First-principles data

Calculations on AlBAs2 (space group Pmm2) with rSCAN yield an electron effective mass m* of 0.40 m0. Calculations on Cs2Al2SO3 (space group R-3m) (+1.5% biaxial strain in the (0001) plane, other dimensions held) with DFT-LDA yield an electron effective mass m* of 0.33 m0. Calculations on Mo4SSe7 (space group P3m1) (+1.6% biaxial strain in the (0001) plane, other dimensions held) with PBE+D3(BJ) yield an electron effective mass m* of 0.68 m0. Calculations on Br2Cl2Nb (space group No. 8) with optB88-vdW yield an electron effective mass m* of 1.71 m0. Calculations on Pb2ZrTiO6 (space group Pmm2) (+1% biaxial strain in the (001) plane) with DFT (PBEsol) (remark: doubtful) yield an electron effective mass m* of 1.03 m0. With DFT (PBEsol), we obtain for ordered Sn0.5Si0.5O2 (space group No. 216) an electron effective mass m* of 0.47 m0. Calculations on MgZn2Se3 (space group Imm2) (+1.5% uniaxial strain along [001]) with WC yield an electron effective mass m* of 0.13 m0. Calculations on Au2PbS3 (space group No. 9) (+1% uniaxial strain along [010], other dimensions held) with DFT (PBE) yield an electron effective mass m* of 0.34 m0. With DFT (PBE), we obtain for a 2D form of BiI3 an electron effective mass m* of 0.52 m0. With PBE+D3(BJ), we obtain for Mo2S7SeW2 (space group No. 156) (-1.5% biaxial strain in the (0001) plane, other dimensions held) an electron effective mass m* of 0.50 m0. Calculations on InNbO2S2 (space group No. 4) with DFT (PBEsol) yield an electron effective mass m* of 0.83 m0. Calculations on K2GeAs2 (space group Ibam) (+3% biaxial strain in the (001) plane) with DFT (PBEsol) (remark: doubtful) yield an electron effective mass m* of 1.05 m0.